| crystal | symmetry | case | method | remark | result |
|---|---|---|---|---|---|
| FeMnAs<sub>2</sub>O<sub>6</sub> | Cm | (001) in-plane biaxial strain of -0.5% | DFT (PBE) | - | largest As–ligand distance in the first coordination shell 1.871 Å; perpendicular strain ε<sub>⊥</sub> along the (001) normal 0.898 % |
| B<sub>6</sub>N<sub>5</sub>As | Cm | at p = 4 GPa | r2SCAN meta-GGA | - | largest As–ligand distance in the first coordination shell 1.902 Å; ΔV/V<sub>0</sub> -1.336 % |
| CuAsF4 | Cmmm | - | DFT (PBEsol) | - | largest As–ligand distance in the first coordination shell 2.150 Å |
| Ga3AlAs4 | Pmm2 | +2% uniaxial strain along [100] | DFT (PBEsol) | - | largest As–ligand distance in the first coordination shell 2.471 Å; average Poisson strain -0.484 % |
| LiMnAsO4 | Pnma | +1% uniaxial strain along [001] | DFT (PBE) | not the ground state | largest As–ligand distance in the first coordination shell 1.733 Å; average Poisson strain -0.235 % |
| VLaLiAs<sub>2</sub> | Pmmm | - | DFT (PBEsol) | - | largest As–ligand distance in the first coordination shell 3.187 Å |
| ZnSnPAs | Pmm2 | - | DFT (PBE) | - | largest As–ligand distance in the first coordination shell 2.637 Å |
| In<sub>4</sub>P<sub>3</sub>As | Amm2 | +1% [001] uniaxial strain | DFT (PBEsol) | - | largest As–ligand distance in the first coordination shell 2.614 Å; average Poisson strain -0.353 % |